{"formula": "rhombohedral Ta₄Nb₃", "sg": "R-3m, no. 166", "case": "neutral vacant Nb site (next to 1 Nb and 7 Ta), supercell of 28 atoms", "xc": "r2SCAN+SOC", "electronic DOS in a window of about ±0.4 eV centered on the Fermi energy [states/eV per atom]": 1.216}